Calculations on Ge2O3H2 in R-3 with rev-vdW-DF2 yield an electron band mass of 1.05 m_e.
With LDA, we obtain for CdMnS2 in Cm (-0.5% biaxial strain in the (100) plane) an electron band mass of 1.22 m_e.
Calculations on Ca2ScTaO6 in P4/mmm with r2SCAN (remark: doubtful) yield an electron band mass of 0.45 m_e.
Calculations on open-framework Si (Si24) in Cmcm with r2SCAN yield an electron band mass of 0.29 m_e. Experimentally, Si (phase not stated) has an electron mass of 0.19 m_e (lowest value of the anisotropic mass).
Calculations on RbNaMnH6 in F-43m with rSCAN yield an electron band mass of 2.04 m_e.
With r2SCAN, we obtain for KO2I in C2/c an electron band mass of 0.93 m_e.
Calculations on Si2HCl5 in P21/c with r2SCAN+D3(BJ) (remark: doubtful) yield an electron band mass of 2.24 m_e.
With r2SCAN, we obtain for Li5PO in P4/mmm an electron band mass of 0.50 m_e.
Calculations on CsTaN2O8 in C2/m with r2SCAN (remark: doubtful) yield an electron band mass of 1.05 m_e.
Calculations on Na2LiWO3H3 in R3 with PBEsol yield an electron band mass of 3.21 m_e.
Calculations on RuWO4 in I41md with mBEEF yield an electron band mass of 0.94 m_e.
With HSE06+D3, we obtain for C13H6F3I2N in P212121 an electron band mass of 4.40 m_e.
Calculations on LaY4LuO9 in Cm with PBEsol yield an electron band mass of 1.05 m_e.
With SG4, we obtain for AgZnNbO4 in I-4 (+1.5% biaxial strain in the (001) plane, other dimensions held) an electron band mass of 0.63 m_e.
With HSE06, we obtain for BaZrS4 in C2/c an electron band mass of 1.72 m_e.
Calculations on Sb3Cl14Br in I4/m (on the lattice of P3Cl14Br) with r2SCAN yield an electron band mass of 0.33 m_e.
With r2SCAN, we obtain for NaLiBeGeSe4 in I-4 (-1% uniaxial strain along [001]) an electron band mass of 0.68 m_e.
With r2SCAN+D4, we obtain for BaCu2O2 in I41/amd (on the lattice of SrCu2O2) an electron band mass of 0.34 m_e.
Calculations on InP (+2.25% shear strain between [001] and [110]) with GLLB-SC yield an electron band mass of 0.08 m_e. Experimentally, unstrained InP (cubic, F-43m) has an electron mass of 0.08 m_e.
With SCAN, we obtain for Li2InGaS4 in I-42m an electron band mass of 0.25 m_e.
With rSCAN, we obtain for Cs2YScSe4 in P-3m1 an electron band mass of 0.65 m_e.
Calculations on Ge6SnSe8 in R-3 (+2.4% shear strain between [1-100] and [0001]) with LAK yield an electron band mass of 0.63 m_e.
With rVV10, we obtain for C10H4Br4N2 in Cc an electron band mass of 2.96 m_e.
With HSE06+D3, we obtain for AgGaSe2 in Ibam (remark: doubtful) an electron band mass of 0.19 m_e.
Calculations on HgBe4SSe4 in R3m with r2SCAN yield an electron band mass of 0.31 m_e.
With GLLB-SC, we obtain for ordered Mo0.75W0.25O3 in Cm (+3% biaxial strain in the (001) plane) (remark: doubtful) an electron band mass of 1.43 m_e.
With r2SCAN, we obtain for SrMgYTaO6 in F-43m (remark: doubtful: two programs disagree under PBEsol) an electron band mass of 0.93 m_e.
Calculations on ZrTiPd2Si2 in R3m (+2.4% biaxial strain in the (11-20) plane) with LDA (remark: doubtful) yield an electron band mass of 0.82 m_e.
With PBEsol, we obtain for KLaIn2Cl6 in R3 (remark: doubtful) an electron band mass of 6.14 m_e.
Calculations on Li3N in P6/mmm (+2.4% biaxial strain in the (0001) plane) with PBEsol yield an electron band mass of 0.30 m_e.
Calculations on SrBi2O4 in C2/m with rev-vdW-DF2 yield an electron band mass of 0.45 m_e.
Calculations on CTe2 in Pbcn (-1.6% biaxial strain in the (001) plane) with HSEsol (remark: doubtful) yield an electron band mass of 0.68 m_e.